First-principles data

Ba2SrFe2O6 [No. 139], absolute temperature 300 K by r2SCAN+U => lattice thermal conductivity along the a axis within a single 100 nm grain 4.6 W/(m·K), κL along b in a single 100 nm grain 4.6 W/(m·K), lattice contribution to the thermal conductivity along c within one grain of size 100 nm 2.0 W/(m·K)
Pt3Sn4 [R-3m] by PBEsol + spin-orbit coupling => plasma frequency along the a axis 6.3 eV, c-axis plasma frequency 4.2 eV
La3CoAlS7 [No. 173] by r2SCAN meta-GGA => αa (300 K) 11.8 ×10⁻⁶ K⁻¹, thermal expansion coefficient along the b axis at 300 K 11.8 ×10⁻⁶ K⁻¹, axial thermal expansivity αc at 300 K 5.4 ×10⁻⁶ K⁻¹
BaSnS3 [No. 62], holes by r2SCAN + spin-orbit coupling (remark: The undoped crystal's own electrons and holes change the coefficient by 10 μV/K or more up to 10¹⁸ per cm³ at 900 K, and the second set's often at heavier doping and lower temperature too. Those values hang on the gap, and on giving electrons and holes the same relaxation time. r2SCAN usually makes a gap too narrow. HSE06 gives these bands a gap of 1.68 eV) => Seebeck coefficient at 300 K and a carrier concentration of 1e+18 cm⁻³ 620 μV/K, Seebeck coefficient at 300 K and a carrier concentration of 1e+19 cm⁻³ 423 μV/K, Seebeck coefficient at 300 K and a carrier concentration of 1e+20 cm⁻³ 229 μV/K, Seebeck coefficient at 300 K and a carrier concentration of 1e+21 cm⁻³ 58 μV/K
YScO2Se [No. 11], electrons by r2SCAN + spin-orbit coupling => Seebeck coefficient at 300 K and a carrier concentration of 1e+18 cm⁻³ -523 μV/K, Seebeck coefficient at 300 K and a carrier concentration of 1e+19 cm⁻³ -326 μV/K, Seebeck coefficient at 300 K and a carrier concentration of 1e+20 cm⁻³ -148 μV/K, Seebeck coefficient at 300 K and a carrier concentration of 1e+21 cm⁻³ -42 μV/K
Nd2TiO5 [No. 62], absolute temperature 600 K by r2SCAN meta-GGA => κL along a 2.4 W/(m·K), b-axis lattice thermal conductivity 4.3 W/(m·K), LTC along the c-axis 2.3 W/(m·K)
Cd2ZnTe2Se [No. 36] by r2SCAN and r2SCAN+rVV10 => high-frequency dielectric constant 7.15, ionic dielectric constant 3.07, real part of the refractive index 2.67, n_max − n_min 0.028, sub-bandgap reflectance 0.208, electronic polarizability 29.0 Å³ per formula unit
AgInSiSe4 [No. 82] by r2SCAN and r2SCAN+rVV10 => ε(0) 10.0
rhodium triantimonide [No. 204] by r2SCAN meta-GGA => frequency-pressure slope of the highest phonon mode 5.0 cm-1/GPa, −d ln ω_max/d ln V 2.14, minimum of −∂ln ωi/∂ln V over modes with ωi ≥ 50 cm-1 0.0, B 97 GPa [experiment: bulk modulus 95 GPa (skutterudite, powder, 298 K, Birch fit below 10 GPa, B0' fixed at 6, high-pressure XRD)]
AsPO5 [No. 15], electrons by HSE06 + spin-orbit coupling => Seebeck coefficient at 900 K and a carrier concentration of 1e+18 cm⁻³ -610 μV/K, Seebeck coefficient at 900 K and a carrier concentration of 1e+19 cm⁻³ -412 μV/K, Seebeck coefficient at 900 K and a carrier concentration of 1e+20 cm⁻³ -223 μV/K, Seebeck coefficient at 900 K and a carrier concentration of 1e+21 cm⁻³ -85 μV/K
Ba2CaBi2 [Cmc21] by r2SCAN + spin-orbit coupling (remark: The undoped crystal's own electrons and holes change the coefficient by 10 μV/K or more up to 10¹⁸ per cm³ at 900 K, and the second set's often at heavier doping and lower temperature too. Those values hang on the gap, and on giving electrons and holes the same relaxation time. r2SCAN usually makes a gap too narrow. HSE06 gives these bands a gap of 0.95 eV) => intrinsic electron or hole concentration at 600 K 1.4e+16 cm^-3, intrinsic electron or hole concentration at 900 K 4.7e+17 cm^-3
Ba2Cu2Cd2S5 [C2/m] by r2SCAN meta-GGA => heat capacity per unit mass at constant volume and 298 K 0.329 J/g·K